Simulation summary

r2SCAN predicts that the B–Zn complex (B(Si)–Zn(Si)) in diamond cubic silicon (#227) (in its lowest form at each charge) has a lowest principal value of the defect elastic dipole, q = -1, Fermi energy at the valence-band maximum (expansion positive) of -9.5 eV, an intermediate principal value of the elastic dipole tensor (positive = expansive) for charge state -1, Fermi level at the VBM of -3.5 eV and a maximum eigenvalue of the elastic dipole tensor Pij for q = -1 and EF = E_VBM (positive = expansive) of -3.5 eV. HSE06-D3(BJ)//r2SCAN+rVV10 gives a full inhibitor layer of 1-hexene (bound by BuCHCH2 + H* → C6H13*) on amorphous SiO2 with 4.1 OH per 100 Å² of surface (1.45 nm² cell, 3.4 molecules per nm²) (remark: r2SCAN+rVV10 missed its lab check on layers' densities and losses; one patch of a glass that a learned potential made; the slab has a lower form; this layer may not form) a layer-averaged reaction energy per molecule of -1.11 eV and a reaction energy of re-inserting the least stable molecule into the layer of -1.09 eV. scalar-relativistic r2SCAN gives an isolated pair of neutral Ti and Ta atoms (lowest electronic state found, relative to the separate atoms) (remark: not checked against measurements) an interatomic potential energy U(r) at r = 0.7 Å of 629.5 eV, an interatomic potential energy U(r) at r = 0.8 Å of 362.4 eV and an interatomic potential energy U(r) at r = 0.9 Å of 212.3 eV. RPBE on r2SCAN geometries predicts that one impact of a neutral 15 eV He atom on pristine tungsten (100) surface (incident along the normal, on a line that passes 1.46 Å from W at the top and 1.59 Å from W at the top, slab at 0 K) (remark: not checked against measurements; one trajectory, not a mean; too near zero to tell its sign) has an E(relaxed slab) + E(departed species at rest) − E(initial slab) − E(free projectile) of 0.01 eV. rev-vdW-DF2 gives CH3Cl adsorbed on Al-terminated RuAl(100) a change in zero-point energy upon adsorption of 0.02 eV, a net charge of the adsorbed species by Bader analysis of -0.11 e, an adsorbate-induced work function change, one adsorbate per 1.07 nm² of -0.51 eV and a harmonic ν_max of the adsorbate of 3081 cm^-1. rev-vdW-DF2 gives the band of the Si-Cl stretch of Cl bonded to Si (mixed with the torsion of NH2 bonded to Si; skeletal bend at Si bonded to two C, Cl and N; one mode per cell) at the reacting site after the step N-H* + SiMe3Cl → N-SiMe2Cl* + CH4 on (0001)-oriented β-Si3N4 with 6.0 NH2 and 6.0 NH surface species per nm² (1.5 nm² cell) (remark: such values missed their lab check in r2SCAN+rVV10; the product may have lower forms; less sure, as it couples to atoms that were held) a wave number (harmonic) of 451 cm^-1. scalar-relativistic r2SCAN gives a neutral Sc atom interacting with a neutral Xe atom in vacuum (lowest electronic state found, classical scattering by the repulsive part of the potential, Sc striking Xe at rest, by laboratory energy) (remark: not checked against measurements) a nuclear stopping cross-section εn at an incident energy of 134 eV of 261 eV Å², a nuclear stopping cross-section εn at an incident energy of 403 eV of 460 eV Å², a nuclear stopping cross-section εn at an incident energy of 1342 eV of 760 eV Å² and a nuclear stopping cross-section εn at an incident energy of 4027 eV of 1150 eV Å². PBEsol + non-self-consistent spin-orbit coupling on rescaled r2SCAN geometries predicts that a freestanding (10-10) thin film (t = 0.84 nm) of molybdenum phosphide (#187) (6 atomic layers, unlike faces with the top one P-terminated, with 9.7 H atoms/nm² adsorbed in an ordered layer on the top face, 300 K, current along [0001]) (remark: not checked against measurements) has a ballistic conductance per width G/W at -0.2 eV relative to the Fermi level of 6.89 G₀/nm, a ballistic conductance per width G/W at -0.1 eV relative to the Fermi level of 8.00 G₀/nm, a ballistic conductance per width G/W at +0.1 eV relative to the Fermi level of 7.31 G₀/nm and a ballistic conductance per width G/W at +0.2 eV relative to the Fermi level of 6.13 G₀/nm. rev-vdW-DF2//r2SCAN+rVV10 gives the reaction Zr* + 4 F* + Hhfac(g) → Zr vacancy + ZrF3(hfac)(g) + HF(g) at a top Zr atom (originally bonded to 6 F) on ZrF4 (β polymorph), (-111) surface (1.80 nm² cell) (remark: r2SCAN+rVV10 missed its lab check on which materials etch) an energy change of the overall reaction per etched atom of 2.05 eV. r2SCAN+rVV10//rev-vdW-DF2 gives oxygen adatom on the (111) surface of iridium (remark: the same calculation in rev-vdW-DF2 missed its lab check) an E_f (vs. H2O(g), H2(g)) of 0.42 eV. binary-encounter-Bethe (BEB) theory on Hartree-Fock orbitals with an ωB97M-V threshold gives gaseous Si(NCO)4 (name: tetrakis(isocyanato)silane) (remark: not checked against measurements) a 100 eV total electron ionisation (EI) cross-section of 17.4 Å², a 200 eV total electron ionisation (EI) cross-section of 15.0 Å², a 500 eV total electron ionisation (EI) cross-section of 9.39 Å² and a 1000 eV total electron ionisation (EI) cross-section of 5.85 Å². r2SCAN+rVV10 gives the reaction MoOCl3* + H2 → MoHOCl2* + HCl on amorphous HfO2 with 6.7 OH per nm², carrying the product of MoOCl4 → MoOCl3* + Cl* (1.19 nm² cell) (remark: one patch of a glass that a learned potential made; the precursor's own reaction is doubtful; the reference surface relaxed to a lower form) a H–Cl separation at the saddle point for the bond that forms of 1.62 Å, a Mo–H separation at the saddle point for the bond that forms of 1.91 Å, an interatomic H–H distance at the TS for a bond that breaks of 0.94 Å, a dTS(Mo–Cl) of the bond cleaved in the reaction of 3.12 Å, a lower bound on the magnitude of the imaginary vibrational frequency at the transition state of 325 cm^-1 and a zero-point energy difference between the transition state and the separated reactants of 0.10 eV. HISS gives O interstitial in amorphous InGaZnO4 (at a site where it rests at charge 0 as a peroxide ion, with O bonded to Ga at 1.96 Å, Zn at 2.07 Å, In at 2.38 Å, and O bonded to Ga at 2.05 Å, Ga at 2.12 Å, In at 2.38 Å) (remark: a learned potential made the glass; not checked against measurements, and a related check on crystals missed; a single hole may be bound too weakly; one site in one model; includes a lasting rearrangement of the glass) an effective U of the defect of -1.04 eV. HSE06 gives the B–vacancy complex (B(Al)–v(N)) in wurtzite aluminum nitride (in its lowest form at each charge) (remark: not checked against measurements) a minimum principal component of the elastic dipole tensor for q = 0 (positive = expansive) of -17.2 eV, an intermediate eigenvalue of the elastic dipole tensor in charge state 0 (positive for lattice expansion) of -16.2 eV and a highest principal component of the elastic dipole tensor, P_max (charge state 0, positive for expansion of the host) of -0.9 eV. LAK on r2SCAN geometries gives an O atom (bonded to 1 Ga and 2 Zn; 3.53 Å from the defect) at an O vacancy (charge 0; the missing O was bonded to 2 Ga and 2 Zn; nearest metals Ga at 1.6 Å, Ga at 1.7 Å, Zn at 2.6 Å, Zn at 2.8 Å and Zn at 3.3 Å) in amorphous gallium-zinc oxide (1:2 Ga:Zn) (remark: such values missed their lab check; a learned potential made the glass; includes a lasting rearrangement of the glass) a ¹⁷O NMR quadrupolar coupling parameter C_Q of 3.63 MHz. scalar-relativistic PBE0 predicts that a neutral Na atom interacting with a neutral Cd atom in vacuum (lowest electronic state found, relative to the separate atoms) (remark: not checked against measurements) has an interatomic potential energy U(r) at r = 1.8 Å of 4.618 eV, an interatomic potential energy U(r) at r = 2 Å of 2.456 eV, an interatomic potential energy U(r) at r = 2.2 Å of 1.268 eV, an interatomic potential energy U(r) at r = 2.4 Å of 0.597 eV, an interatomic potential energy U(r) at r = 2.6 Å of 0.223 eV and an interatomic potential energy U(r) at r = 2.8 Å of 0.022 eV.